3C-carborundum (space group #216) was studied in GGA-PBEsol (remark: doubtful: it includes the strain energy of another functional's geometry), where its energy relative to the P63mc (form 1) phase equals 1.08 meV per atom.
4H-zinc(II) sulfide (space group #186) (starting from P63mc structure 2) was studied in MACE-MPA-0 (machine-learned potential), where its energy relative to the P63mc (form 1) phase equals 1.83 meV per atom.